Calculations on triclinic RbAlAs₂O₇ (#2) with r2SCAN meta-GGA yield an energy above the convex hull of 0.0 meV atom⁻¹, a cohesive energy Ec of 4.70 eV per atom and a mass density of 4.06 g/cm^3. Experiment gives it a density of 3.9 g/cm³ (triclinic, directly measured, uncertainty 0.3). Calculations on tetragonal MnRh₁₄Cu (#123) with r2SCAN meta-GGA yield a ρλ product along the least favorable axis of 9.43 ×10⁻¹⁶ Ω m² and a spin polarization of the current of 15 %. With r²SCAN+U, we obtain for rhombohedral Ba₃Mn₂RuO₉ (#160) a me* of 18.00 m₀. With r2SCAN meta-GGA, we obtain for PrRu2Si2 (I4/mmm) a PDOS(EF) of praseodymium 5d orbitals per eV per atom of Pr of 0.53, a PDOS(EF) of ruthenium 4d orbitals per eV per atom of Ru of 0.45 and a PDOS(EF) of silicon 3p orbitals per eV per atom of Si of 0.20. Calculations on Ba2LaAsO6 (Fm-3m) with r2SCAN meta-GGA yield an energy separation ΔE to the next valence band of 0.00 eV. Calculations on TlInO2 (R-3m) with r2SCAN meta-GGA yield a heat of formation of -1.34 eV per atom. With r²SCAN+rVV10, we obtain for Cs2PaCl6 (P-3m1) an energy above the convex hull of 0.0 meV atom⁻¹, a cohesive energy Ec of 4.24 eV per atom, a mass density of 4.08 g/cm^3 and a ΔEf with SOC of -2.433 eV per atom. With r2SCAN meta-GGA, we obtain for bcc elemental chromium a shear modulus of elasticity of 122 GPa, a Young's modulus E of 266 GPa, a negative ratio of transverse to axial strain of 0.09, a mass density of 6.65 g/cm^3, a bulk modulus of 108 GPa and a universal elastic anisotropy index of 0.12. As measured, it has a shear modulus of 115 GPa (bcc, polycrystal), a Young's modulus of 268 GPa, a Poisson's ratio of 0.21 (isotropic), a density of 7.2 g/cm³ (bcc) and a bulk modulus of 160.2 GPa. With r2SCAN meta-GGA, we obtain for trigonal BaMgIrO₆ (#149) a Bader volume averaged over Ba sites of 25.7 Å3, a Bader volume averaged over Mg sites of 4.5 Å3, a Bader volume averaged over Ir sites of 9.8 Å3 and a Bader volume averaged over O sites of 15.7 Å3. With r2SCAN meta-GGA, we obtain for cubic PdGa₂ (#225) a reflectance trough wavelength of 470 nm and a reflectivity at the dip of 47 %. With HSE06 hybrid DFT, we obtain for monoclinic Rb₂U₃Se₈ (#12) a calculated direct band gap of 0.42 eV. With r2SCAN meta-GGA, we obtain for SrCaGe4 (Immm) a 400–700 nm absorption cross section per volume of a sphere in water in the small-particle limit of 12 μm²/μm³ and a 700–1350 nm absorption cross section per volume of a sphere in water in the small-particle limit of 13 μm²/μm³. With r2SCAN meta-GGA, we obtain for Zr3Ni4Bi2Sb2 (I-42m) a r2SCAN-calculated gap in the absence of spin-orbit effects of 0.71 eV. With r²SCAN+U shifted to the HSE06 gap, we obtain for monoclinic Ba₂CuMgMo₂F₁₄ (#15) a long-wavelength index of refraction of 1.60, an electronic contribution to the dielectric constant of 2.57, a RI at 589 nm of 1.68, a Δn (long-wavelength limit) of 0.031, a birefringence at 589 nm of 0.111 and a threshold energy for direct absorption of 1 per micrometer of 2.39 eV. With r²SCAN+U shifted to the HSE06 gap, we obtain for Rb7GdFe6O2(PO4)8 (P-1) a n at 589 nm along the indicatrix axis 46° from the crystallographic c axis of 1.71, a refractive index n at 55° from [010] (λ = 589 nm) of 1.73 and a principal refractive index at 589 nm (45° from a) of 1.76. With r2SCAN meta-GGA, we obtain for orthorhombic In₃Ga₃Sn₈ (#71) a width of the hyperbolic region of 0.00 eV and a mean imaginary part of the interband dielectric function from 800 to 2500 nm of 97. Calculations on hexagonal HoMg₂Cu₉ (#194) with r2SCAN meta-GGA yield a real part of the dielectric constant at a wavelength of 633 nm of -14 and an ε″(633 nm) of 8.4. With r²SCAN+rVV10, we obtain for monoclinic C₁₁H₁₁ClN₂O₄ (#4) a me* of 2.80 m₀. Calculations on triclinic Cs(C₂HO₄)(C₂H₂O₄)·2H₂O (#2) with r²SCAN+rVV10 yield an energy above the convex hull of 53 meV atom⁻¹, a cohesive energy Ec of 4.69 eV per atom and a mass density of 2.52 g/cm^3. Calculations on trigonal NbV₃C₂As₂ (#156) with r2SCAN meta-GGA yield a reflectance (λ = 450 nm) of 43 %, a reflectance (λ = 550 nm) of 53 %, a reflectance (λ = 633 nm) of 56 % and a reflectance (λ = 650 nm) of 56 %. With r2SCAN meta-GGA, we obtain for tetragonal TaPt₃Al₂ (#123) a heat of formation of -0.88 eV per atom. Calculations on hexagonal ScMnGa (#194) with r2SCAN meta-GGA yield a PDOS(EF) of scandium 3d orbitals per eV per atom of Sc of 0.91, a PDOS(EF) of manganese 3d orbitals per eV per atom of Mn of 0.59, a PDOS(EF) of gallium 4s orbitals per eV per atom of Ga of 0.015 and a PDOS(EF) of gallium 4p orbitals per eV per atom of Ga of 0.25. With HSE06 hybrid DFT, we obtain for triclinic C₁₂H₁₀CuN₁₂ (#2) a calculated direct band gap of 3.82 eV. Calculations on rhombohedral La₃BiSn₄O₁₄ (#166) with r2SCAN meta-GGA yield a me* of 0.56 m₀.